Simulation summary

optB86b-vdW run on an antiparallel bilayer of MgCl2 on PtSe2 in AbC AcB stacking, sites lettered from the bottom, anions in capitals, strained to a common lattice (remark: not checked against measurements; sensitive to the choice of valence shells) finished: interlayer distance between facing atomic planes = 3.155 angstrom
GGA-PBEsol run on bare Ir(111) surface, band of the bend of CH bonded to two C and Ir (mixed with the C-C stretch of CH bonded to two C and Ir; bend of CH bonded to two C and Pt; the 4th highest in wavenumber of 6 such; one mode per cell) at the reacting site after the step Pt(MeCp)Me3 → Pt(MeCp)Me2* + Me*, computational cell 1.0 nm² in area (remark: not checked against measurements; other bonds also changed, which the equation doesn't show; the product may have lower forms) finished: integrated IR absorption intensity per cell, polarised along the surface normal = 0.1 km/mol